First-principles data

crystal, symmetry, measured, functional, result
Cu2ZnSnS4, "I-4, #82", -, DFT-r2SCAN, mean linear thermal expansivity at 100 K 4.5 ppm/°C; mean linear thermal expansivity at 200 K 8.5 ppm/°C; mean linear thermal expansivity at 300 K 9.8 ppm/°C; mean linear thermal expansivity at 400 K 10.4 ppm/°C; mean linear thermal expansivity at 500 K 10.6 ppm/°C; mean linear thermal expansivity at 700 K 10.9 ppm/°C
Zr3O, R32, -, DFT-r2SCAN, mean linear thermal expansivity at 100 K 3.7 ppm/°C; mean linear thermal expansivity at 200 K 6.1 ppm/°C; mean linear thermal expansivity at 300 K 7.1 ppm/°C; mean linear thermal expansivity at 400 K 7.6 ppm/°C; mean linear thermal expansivity at 500 K 7.8 ppm/°C; mean linear thermal expansivity at 700 K 8.1 ppm/°C
antiperovskite Ca3SnO, "Pm-3m, #221", -, DFT-r2SCAN, mean linear thermal expansivity at 1000 K 15.9 ppm/°C
AuGa, "Pnma, #62", -, DFT-r2SCAN, mean linear thermal expansivity at 100 K 15.5 ppm/°C; mean linear thermal expansivity at 200 K 18.0 ppm/°C; mean linear thermal expansivity at 300 K 18.5 ppm/°C; mean linear thermal expansivity at 400 K 18.8 ppm/°C
ZrCuSi, "Pnma, #62", -, DFT-r2SCAN, mean linear thermal expansivity at 100 K 5.3 ppm/°C; mean linear thermal expansivity at 200 K 8.4 ppm/°C; mean linear thermal expansivity at 300 K 9.4 ppm/°C; mean linear thermal expansivity at 400 K 9.8 ppm/°C; mean linear thermal expansivity at 500 K 10.1 ppm/°C; mean linear thermal expansivity at 700 K 10.3 ppm/°C
BaCu3O4, "Cmmm, #65", -, DFT-r2SCAN, mean linear thermal expansivity at 100 K 7.2 ppm/°C; mean linear thermal expansivity at 200 K 10.4 ppm/°C; mean linear thermal expansivity at 300 K 11.8 ppm/°C; mean linear thermal expansivity at 400 K 12.4 ppm/°C; mean linear thermal expansivity at 500 K 12.7 ppm/°C
β-Si3N4, P63/m, "linear thermal expansion coefficient 3 10⁻⁶/K (β, 298 to 1273 K)", DFT-r2SCAN, mean linear thermal expansivity at 200 K 0.3 ppm/°C; mean linear thermal expansivity at 300 K 1.1 ppm/°C; mean linear thermal expansivity at 400 K 1.8 ppm/°C; mean linear thermal expansivity at 500 K 2.3 ppm/°C; mean linear thermal expansivity at 700 K 2.9 ppm/°C; mean linear thermal expansivity at 1000 K 3.3 ppm/°C
ZrCuSiP, P4/nmm, -, DFT-r2SCAN, mean linear thermal expansivity at 100 K 5.3 ppm/°C; mean linear thermal expansivity at 200 K 8.9 ppm/°C; mean linear thermal expansivity at 300 K 10.0 ppm/°C; mean linear thermal expansivity at 400 K 10.5 ppm/°C; mean linear thermal expansivity at 500 K 10.7 ppm/°C; mean linear thermal expansivity at 700 K 11.0 ppm/°C
α-NbO2, -, -, DFT-r2SCAN, mean linear thermal expansivity at 1300 K 3.6 ppm/°C
ordered Mg0.5Zn0.5SiP2, "I-4, #82", -, DFT-r2SCAN, mean linear thermal expansivity at 1000 K 6.2 ppm/°C; mean linear thermal expansivity at 1300 K 6.3 ppm/°C
β-MnNi, -, -, DFT-r2SCAN, mean linear thermal expansivity at 1000 K 9.6 ppm/°C; mean linear thermal expansivity at 1300 K 9.5 ppm/°C
wurtzite-stannite Cu2MgSiS4, -, -, DFT-r2SCAN, mean linear thermal expansivity at 1300 K 11.1 ppm/°C
CdSiP2 chalcopyrite, -, "linear thermal expansion coefficient 0 10⁻⁶/K (along c, 300 to 570 K)", DFT-r2SCAN, mean linear thermal expansivity at 100 K 1.5 ppm/°C; mean linear thermal expansivity at 200 K 3.9 ppm/°C; mean linear thermal expansivity at 300 K 5.1 ppm/°C; mean linear thermal expansivity at 400 K 5.7 ppm/°C; mean linear thermal expansivity at 500 K 5.9 ppm/°C; mean linear thermal expansivity at 700 K 6.2 ppm/°C
gahnite (ZnAl2O4), -, linear thermal expansion coefficient 8.94 10⁻⁶/K (298 to 1473 K), DFT-r2SCAN, mean linear thermal expansivity at 100 K 1.0 ppm/°C; mean linear thermal expansivity at 200 K 3.8 ppm/°C; mean linear thermal expansivity at 300 K 5.7 ppm/°C; mean linear thermal expansivity at 400 K 6.8 ppm/°C; mean linear thermal expansivity at 500 K 7.4 ppm/°C; mean linear thermal expansivity at 700 K 8.0 ppm/°C
Nb4O5, "P4_2/nmc, #137", -, DFT-r2SCAN, mean linear thermal expansivity at 100 K 1.7 ppm/°C; mean linear thermal expansivity at 200 K 4.2 ppm/°C; mean linear thermal expansivity at 300 K 5.5 ppm/°C; mean linear thermal expansivity at 400 K 6.2 ppm/°C; mean linear thermal expansivity at 500 K 6.5 ppm/°C; mean linear thermal expansivity at 700 K 6.9 ppm/°C
ordered AlSb0.125As0.875, "F-43m, #216", -, DFT-r2SCAN, mean linear thermal expansivity at 1000 K 5.7 ppm/°C; mean linear thermal expansivity at 1300 K 5.8 ppm/°C